Computed values

Task: estimate the B2GP-PLYP-D3(BJ)//ωB97X-D3(BJ) result for the gas-phase dissociative electron attachment e⁻ + Mo(NtBu)2 → Mo(NtBu) + NtBu⁻ (remark: not checked against measurements; a ground state's spin is unsure; spin-contaminated).
Answer: thermodynamic threshold energy at 0 K 4.87 eV

Task: estimate the CCSD(T)//ωB97X-D3(BJ) result for the gas-phase dissociative electron attachment e⁻ + TaOI2 → TaOI⁻ + I (remark: not checked against measurements; includes a large, rough spin-orbit shift).
Answer: thermodynamic threshold energy at 0 K 1.74 eV

Task: estimate the PBE0-D3(BJ)//ωB97X-D3(BJ) result for the gas-phase dissociative ionization e⁻ + BMe2(OH2) → BMe2 + H2O⁺ + 2 e⁻ (remark: not checked against measurements).
Answer: thermodynamic threshold energy at 0 K 12.63 eV

Q: What does ωB97M-V//ωB97X-D3(BJ) give for dissociative electron attachment to gas-phase Se(SiH₃)₂ producing Se(SiH₃)⁻ and SiH₃ (remark: not checked against measurements)?
A: The thermodynamic threshold energy at 0 K is 0.66 eV.